Calculated properties

Q: What does HSE06 (partly with r²SCAN force constants) + T-matrix and Boltzmann transport give for Li at a substitutional site in diamond (carbon) (charge state +1, 2 unpaired electrons, off-center Li, free-carrier scattering neglected) (remark: the same calculation in r2SCAN missed its lab check on dopants that give free carriers; leaves out scattering by the defect's spin or reorientation; from a small supercell, whose images affect the defect strongly; rough, as a distortion around the defect is nearly unstable)?
A: The defect concentration for a 10% reduction in lattice thermal conductivity at 300 K is 1.6e+18 cm^-3 and the defect concentration for a 50% reduction in lattice thermal conductivity at 300 K is 2.3e+19 cm^-3.

Task: estimate the HSE06 (partly with r²SCAN force constants) + T-matrix and Boltzmann transport result for H at an interstitial site in zincblende indium monophosphide (space group F-43m, cubic) (defects of charge +1, ignoring scattering from mobile carriers) (remark: the same calculation in r2SCAN missed its lab check on dopants that give free carriers; the defect's scattering is probably a little low; rough, as an atom is too loosely held to be harmonic).
Answer: defect concentration for a 10% reduction in lattice thermal conductivity at 300 K 1e+18 cm^-3 and defect concentration for a 50% reduction in lattice thermal conductivity at 300 K 2.6e+19 cm^-3

Q: What does PBEsol (partly with r²SCAN force constants) + T-matrix and Boltzmann transport give for Ta incorporated on the Ga sublattice in wurtzite gallium mononitride (space group P6₃mc, hexagonal) (direction-averaged, defect charge +2, carrier-phonon scattering not included) (remark: the same calculation in r2SCAN missed its lab check on dopants that give free carriers; the defect's scattering is probably a little low; from a small supercell, whose images affect the defect strongly)?
A: The defect concentration for a 10% reduction in lattice thermal conductivity at 300 K is 4.9e+18 cm^-3 and the defect concentration for a 50% reduction in lattice thermal conductivity at 300 K is 6.6e+19 cm^-3.

Q: What does PBEsol (partly with r²SCAN force constants) + T-matrix and Boltzmann transport give for P at an interstitial site in 4H-carborundum (4H, q = +1, without phonon-carrier scattering, isotropic average) (remark: the same calculation in r2SCAN missed its lab check on dopants that give free carriers; the defect's scattering is probably a little low; from a small supercell, whose images affect the defect strongly)?
A: The defect concentration for a 10% reduction in lattice thermal conductivity at 300 K is 2e+18 cm^-3 and the defect concentration for a 50% reduction in lattice thermal conductivity at 300 K is 3.4e+19 cm^-3.